Computed values

1. cubic Rb₂SCl₆ in Fm3̄m, No. 225, +0.5% uniaxial strain along [111]: PBEsol energy relative to the unstrained structure 0.021 meV/atom, axial stress under uniaxial loading (tensile positive) 0.118 GPa
2. tetragonal ScInN₂ in I4₁/amd, No. 141, +0.75% biaxial strain in the (001) plane: r2SCAN energy relative to the unstrained structure 1.182 meV/atom, mean in-plane normal stress in the tension-positive convention 2.305 GPa
3. cubic ZrMnCoGe in F4̄3m, No. 216, +1.5% biaxial strain in the (001) plane: r2SCAN energy relative to the unstrained structure 6.971 meV/atom, mean in-plane normal stress in the tension-positive convention 5.403 GPa
4. monoclinic plumbous chloride (PbCl₂) in P2₁/m, No. 11, +1% biaxial strain in the (100) plane: PBEsol energy relative to the unstrained structure 0.562 meV/atom, mean in-plane normal stress in the tension-positive convention 0.305 GPa